First-principles data

Compound, Symmetry, Case, Functional, Remark, Result
"model SiOCH: methylated a-SiO₂, 2.8 Si-CH₃ nm⁻², 1.4 OH nm⁻²", -, "reaction [CH3O3S]* + Ru(tmm)(CO)3 → [CH3O3S]Ru(tmm)(CO)2* + CO (Ru(tmm)(CO)3 = tricarbonyl(trimethylenemethane)ruthenium) at a full inhibitor layer of methanesulfonic acid (bound by MeSO3H + OH* → CH3SO3* + H2O; 0.7 per nm²), 1.45 nm² cell, gas at 10 Pa", transition-state theory on r²SCAN+rVV10, not checked against measurements; an unconfirmed saddle; one patch of a glass that a learned potential made; the slab may have a lower form; with estimated vibrations, "log10(net TOF / s⁻¹) at 150 °C, without competing reactions -18.8; log10(net TOF / s⁻¹) at 250 °C, without competing reactions -15.3; log10(net TOF / s⁻¹) at 350 °C, without competing reactions -12.9"
clean Mo(110), -, "reaction Mo(CO)6 → Mo(CO)5* + CO* at a full inhibitor layer of acetylacetone (enol) (bound by Hacac → C5H7O2* + ½ H2; 3.3 per nm²), 1.54 nm² cell, gas at 10 Pa", transition-state theory on optB88-vdW//r²SCAN+rVV10, "not checked against measurements; from a constrained structure, not a true saddle; with estimated vibrations", "activation energy of the reaction from the adsorbed state, from the local Arrhenius slope at 250 °C 1.19 eV; common logarithm of the forward reaction rate coefficient (per second, from the adsorbed state) at 250 °C -2.5; log10(k_rev/s⁻¹) at 250 °C 8.4; log10(forward TOF / s⁻¹) at 250 °C, without the back reaction -10.4"
reaction Ti(NH)* → Ti* + NH* on N/Ti-terminated TiN(100), -, -, rev-vdW-DF2, this method missed its lab check, activation energy from the adsorbed reactant 2.28 eV
isolated slab with 6 metal-atom layers built from bulk non-polar Pbcn ZrO₂ in the (100) orientation, -, "indexed on a 5.0 × 5.6 × 5.2 Å cell, at +1.5% biaxial strain, bare", r²SCAN+rVV10, the same calculation in HSE06 missed its lab check; the Pbcn crystal isn't quite a minimum; the k-mesh can miss a band edge, bulk-referenced ionization potential (average of the two surfaces) 7.79 eV
aluminum (Al), "Fm3̄m, #225", "free-standing (100) nanofilm (thickness 0.4 nm), 2 atomic layers", RPBE on rescaled r²SCAN geometries, -, "electronic density of states at the Fermi energy, N(E_F) 0.516 states/(eV atom)"
alpha-Al2O3, R-3c, "Br on O's site, net spin 0 μB at charge +1 and 1 μB at charge 0", HISS + one-dimensional multiphonon theory with HSE06 coupling, "one charge is never the lowest (negative U); one vibration describes it poorly; from an extrapolated curve; other routes probably dominate; such values missed their lab check badly, and real capture can be far faster", "direct multiphonon-emission cross section for conduction-band electron capture at 300 K, q = +1 1.3e-22 cm²"
outward hopping of atomic H at the Ir(111) facet, -, "1.7 H atoms/nm², from its most stable site 2.15 to 4.3 Å deep to that up to 2.15 Å deep", BEEF-vdW on rescaled rev-vdW-DF2 geometries, -, zero-point-exclusive overall barrier height 0.43 eV
"slab model of the orthorhombic Pca21 Hf₀.₅Zr₀.₅O₂ (100) surface (free-standing, 6 cation layers)", -, "polar axis c, Hf and Zr in alternate planes, bare", r²SCAN+rVV10, not checked against measurements, ⟨M–O⟩ bond length of 2-coordinated O at the negative polar (P⁻) termination 2.02 Å; average Bader charge of O bonded to 2 cations at the negative polar face -1.27 e; ⟨M–O⟩ bond length of 3-coordinated O at the negative polar (P⁻) termination 2.08 Å; average Bader charge of O bonded to 3 cations at the negative polar face -1.31 e; ⟨M–O⟩ bond length of 4-coordinated O at the negative polar (P⁻) termination 2.23 Å; average Bader charge of O bonded to 4 cations at the negative polar face -1.35 e
bare Cu(111), -, "reaction HfCp(NMe2)3 → Hf(C5H5)(NMe2)2* + NMe2* (HfCp(NMe2)3 = (cyclopentadienyl)tris(dimethylamido)hafnium) at a full inhibitor layer of acetic acid (bound by AcOH → C2H3O2* + ½ H2; 6.7 per nm²), less one molecule per cell,, 1.48 nm² cell, gas at 10 Pa", transition-state theory on r²SCAN+rVV10, "not checked against measurements; a product has no bond to the surface, and might desorb; a surface atom is drawn up, over an unknown barrier; from a constrained structure, not a true saddle; the inhibitors move aside, over an unknown barrier; the product can fall back, so it assumes a further step that takes 1 s; with estimated vibrations", "log10(net TOF / s⁻¹) at 150 °C, without competing reactions -19.8; log10(net TOF / s⁻¹) at 250 °C, without competing reactions -19.3; log10(net TOF / s⁻¹) at 350 °C, without competing reactions -18.9"
short-circuited W(110)/Hf₀.₅Zr₀.₅O₂(001)/W(110) capacitor with a polar Pca2_1 film, -, "8 cation planes thick, ordered alloy, bcc W strained to fit the film, abrupt single-domain model, polarization counted from cubic fluorite, with 1/6 O added for each outermost cation at its top interface, polarized away from the top interface, at the interface that the polarization points away from", r²SCAN+rVV10, not checked against measurements, height of the first electrode layer above the film's outermost cations 2.91 Å; corrugation of the electrode plane nearest the film 0.23 Å; net Bader charge on the half of the electrode adjacent to the interface 4.33 e/nm²; mean Bader charge q_Bader of the film's outermost O -1.24 e; furthest extent of the film's oxygen beyond its last cation layer towards the electrode 1.70 Å
La₅Ni₆In₁₁, "Cmmm, #65", "r2SCAN structure, axes c < a < b", LAK, -, G/A (ballistic) across (111) 0.231 ×10¹⁵ S/m²
bare C54-phase TiSi₂(001), -, "F atom (bonded to W; F-W 1.90 Å) of intact adsorbed WF6, coverage 0.64 per nm²", r²SCAN+rVV10, "the thin slab distorts; the surface is metastable, as it has a lower form; at best metastable, as a reacted form is lower", z coordinate relative to the highest non-hydrogen atom of the slab without adsorbate 3.8 Å
SiH₂Cl₂* ⟶ SiHCl₂* + H* at the Ni-terminated (100) facet of δ-phase Ni₂Si (lattice constants b < a < c), -, -, rev-vdW-DF2, not checked against measurements, Δ_rE for separately adsorbed species -0.21 eV
monoclinic hafnium oxide, -, "W_{Hf} defect, charge +2, no free-carrier scattering, 1e20 defects/cm³", r²SCAN + T-matrix and Boltzmann transport, this method missed its lab check on dopants that give free carriers; the change in the bonds probably reaches beyond the atoms calculated; the host's anharmonic force constants fit less well than usual, average phonon-defect scattering rate at 1.5 THz due to the mass difference only 0.0012 ns⁻¹; average phonon-defect scattering rate at 2 THz due to the mass difference only 0.0048 ns⁻¹; average phonon-defect scattering rate at 3 THz due to the mass difference only 0.044 ns⁻¹; average phonon-defect scattering rate at 4 THz due to the mass difference only 0.13 ns⁻¹; average phonon-defect scattering rate at 6 THz due to the mass difference only 0.16 ns⁻¹; average phonon-defect scattering rate at 8 THz due to the mass difference only 0.048 ns⁻¹
LaPtGa, "Pnma, #62", "r2SCAN structure, axes b < a < c", HSE06, -, G/A (ballistic) across (001) 0.288 ×10¹⁵ S/m²; G/A (ballistic) across (100) 0.307 ×10¹⁵ S/m²; G/A (ballistic) across (010) 0.339 ×10¹⁵ S/m²; G/A (ballistic) across (110) 0.346 ×10¹⁵ S/m²; G/A (ballistic) across (101) 0.304 ×10¹⁵ S/m²; G/A (ballistic) across (011) 0.333 ×10¹⁵ S/m²
gas-phase dissociative ionization e⁻ + GaMe3(NCMe) → GaMe3⁺ + MeCN + 2 e⁻, -, NCMe: acetonitrile, PBE0-D3(BJ)//ωB97X-D3(BJ), not checked against measurements, thermodynamic threshold energy at 0 K 8.87 eV